Formula & Symmetry & Case & Method & Remark & Result \\
\hline
FeCo4Pt5 & Pmmm & - & PET-OMat-S (machine-learned potential) & - & cell volume per atom 13.6 Å³ per atom \\
Hf2ZrS4Se2 & - & sheet & HSE06 & - & calculated largest E_g near the Fermi energy 1.826 eV; calculated gap between the highest occupied and lowest unoccupied levels 1.826 eV \\
La2PtNi3As4 & C222 & Co substituting for Ni (5-fold site), 1 in 9 & r2SCAN & - & average DOS within approximately ±0.4 eV of the Fermi level 0.486 states/eV per atom \\
rhombohedral Sn₃Te₄ & R3̄m, #166 & neutral antisite tellurium on the tin sublattice (site 2 of 2), 28-atom simulation cell & vdW-DF2 & - & average DOS within approximately ±0.4 eV of the Fermi level 0.605 states/eV per atom \\
orthorhombic Lu₂S₂Te & Immm, #71 & - & r2SCAN & doubtful & electron effective mass 0.35 mₑ \\
monoclinic ordered BiSeI₀.₇₅Cl₀.₂₅ & Pm, #6 & - & r2SCAN & - & hole eff. mass (directional harmonic avg.) 1.097 mₑ \\
rhombohedral Zn₂AgMg₄Sr & R3̄m, #166 & silver-site indium, substitution level 1/4 & LDA & doubtful: it includes the strain energy of another functional's geometry & ΔE_sub 0.31 eV \\
BeLa3CrS7 & P63 & - & LDA+U+SOC & not the ground state & maximum spin magnetic moment on a single atom 3.152 μB; magnitude of the largest atomic orbital magnetic moment 0.020 μB \\